Compound, Space group, Theory, Calculated Eg [eV]
Ga2AlPAs2, C2, GGA-PBE, 1.34